| Crystal | Symmetry | Case | Method | Result |
|---|---|---|---|---|
| BeCrCsSe3 | Cmcm, orthorhombic | calculated at 300 K | r²SCAN+rVV10 | median speed (heat carriers along the best direction) 1.6 km/s; median lifetime (heat carriers along the best direction) 6.4 ps |
| AlCrS3 | Cmc21, orthorhombic | calculated at 600 K | r²SCAN+rVV10 | median speed (heat carriers along the worst direction) 1.9 km/s; median lifetime (heat carriers along the worst direction) 42 ps |
| TaTe4 (tantalum tetratelluride) | P4/ncc, tetragonal | calculated at 300 K | r²SCAN+rVV10 | median speed (heat carriers along the worst direction) 1.3 km/s; median lifetime (heat carriers along the worst direction) 30 ps |
| TaSe3 (tantalum triselenide) | P21/m, monoclinic | calculated at 300 K | r²SCAN+rVV10 | median speed (heat carriers along the best direction) 1.6 km/s; median lifetime (heat carriers along the best direction) 19 ps |
| Ti2S | Pnnm | at 300 K | DFT-r2SCAN | median speed (heat carriers along the worst direction) 2.7 km/s; median lifetime (heat carriers along the worst direction) 11 ps |
| MgPTe3 | C2/m | at 600 K | r²SCAN+rVV10 | median speed (heat carriers along the worst direction) 1.2 km/s; median lifetime (heat carriers along the worst direction) 19 ps |
| alpha-magnesium chloride | R-3m, rhombohedral | calculated at 300 K | r²SCAN+rVV10 | median speed (heat carriers along the worst direction) 1.9 km/s; median lifetime (heat carriers along the worst direction) 17 ps |
| InS (indium monosulfide) | R3m, rhombohedral | calculated at 600 K | r²SCAN+rVV10 | median speed (heat carriers along the worst direction) 1.1 km/s; median lifetime (heat carriers along the worst direction) 37 ps |